Calculated properties

With HSE06, on the structure from r2SCAN+rVV10, we obtain for NaAl(CN2)2 in Pnma, No. 62 a high-frequency dielectric constant (HSE06) of 2.74.
With HSE06, on the structure from r2SCANh, we obtain for Zn2I5Cl in C2, No. 5 a high-frequency dielectric constant (HSE06) of 4.03.
With HSE06, on the structure from r2SCAN+rVV10, we obtain for HfNbONS2 in P21, No. 4 a high-frequency dielectric constant (HSE06) of 8.73.
With HSE06, on the structure from r2SCAN+rVV10, we obtain for KSbTe2 in R-3m, No. 166 a high-frequency dielectric constant (HSE06) of 11.73.
Calculations on Na3Mg6Al(PO4)6 in R-3c, No. 167 with HSE06, on the structure from r2SCAN yield a high-frequency dielectric constant (HSE06) of 2.65.
With HSE06, on the structure from r2SCAN+rVV10, we obtain for Li3Ti4PdPt3In3Sn in Cm, No. 8 a high-frequency dielectric constant (HSE06) of 19.10.
With HSE06, on the structure from r2SCAN, we obtain for Gd2Mo3O12 in C2/c a high-frequency dielectric constant (HSE06) of 3.88.
Calculations on manganese platinum oxide (MnPtO4) in P2/c, No. 13 with HSE06, on the structure from r2SCAN+U yield a high-frequency dielectric constant (HSE06) of 8.55.